First-principles data

W₂Te₃O₁₅ [C2/c] by r2SCAN meta-GGA => density 6.86 g/cm3, energy relative to the most stable decomposition products 14 meV per atom, cohesive energy Ec 4.74 eV/atom